DFT results

formula & symmetry & system & theory & lattice thermal conductivity (a) [W/(m K)] & lattice thermal conductivity (b) [W/(m K)] & lattice thermal conductivity (c) [W/(m K)] \\
\hline
huntite-type Al$_{3}$B$_{4}$DyO$_{12}$ & - & temp. 600 K & r²SCAN & 5.3 & 5.3 & 5.1 \\
scheelite-type O$_{4}$VY & I4$_{1}$/a, No. 88 & temp. 600 K & r²SCAN & 4.2 & 4.2 & 3.5 \\
MgTe & P4$_{2}$/mnm, No. 136 & temp. 300 K & r2SCAN+rVV10 & 4.0 & 4.0 & 5.3 \\
AgAl$_{2}$CuTe$_{4}$ & I-4, No. 82 & temp. 600 K & r2SCAN+rVV10 & 1.8 & 1.8 & 1.5 \\